At the r2SCAN level, RuCo₂CuAl₄ (No. 139) (+1.5% biaxial strain in the (001) plane) shows a volume of 12 Å³/atom.
At the PET-OMat-S (machine-learned potential) level, Ca₂PdIrIn (No. 62) shows a volume of 23 Å³/atom.
At the PET-OMat-S (machine-learned potential) level, TaV2MoO6 (R3) (-0.8% biaxial strain in the (0001) plane) (remark: doubtful: it relaxed to a cell whose proportions differ from the given one's by over 8%) shows a volume of 12 Å³/atom.
At the HSE06 level, BaCu2SnS4 (I222) shows a volume of 24 Å³/atom.
At the PBEsol level, Fe₃Al (No. 139) (-1% biaxial strain in the (001) plane) shows a volume of 11 Å³/atom.
According to PBEsol, YZrGe (No. 129) has a volume of 22 Å³/atom.
At the r2SCAN level, Sr₃Ga₃Si₂SbO₁₄ (No. 150) shows a volume of 13 Å³/atom.
At the PET-OMat-S (machine-learned potential) level, Fe₂Pd₇ (No. 189) shows a volume of 15 Å³/atom.